hydroxylated monoclinic HfO2(-111), with 2.3 terminal OH and 2.3 bridging OH per nm², reaction O-H* + Ru(EtCp)2 → O-Ru(EtCp)* + EtCpH (Ru(EtCp)2 = bis(ethylcyclopentadienyl)ruthenium) at a full inhibitor layer of (dimethylamino)trimethylsilane (bound by SiMe3(NMe2) + H* → SiC3H9* + C2H7N; 3.1 per nm²), less one molecule per cell,, 1.31 nm² cell by r2SCAN+rVV10 (remark: the reference layer relaxed to a lower form) => Bader charge of the reacting O atom at the transition state -1.27 e, Bader charge of the reacting H atom at the transition state 0.08 e, Bader charge of the reacting Ru atom at the transition state 0.79 e, Bader charge of the reacting C atom at the transition state 0.00 e
methylated amorphous SiO₂ with 2.8 Si-CH₃/nm² and 1.4 OH/nm² (model of SiOCH), reaction Ru(acac)2(CO)2 → Ru(acac)2(CO)* + CO (Ru(acac)2(CO)2 = bis(acetylacetonato)dicarbonylruthenium) at a full inhibitor layer of acetic acid (bound by AcOH + OH* → C2H3O2* + H2O; 0.7 per nm²), 1.45 nm² cell by r2SCAN+rVV10 (remark: one patch of a glass that a learned potential made; the slab may have a lower form) => Bader charge of the reacting O atom at the transition state -1.67 e, Bader charge of the reacting Ru atom at the transition state 1.40 e, Bader charge of the reacting C atom at the transition state 1.22 e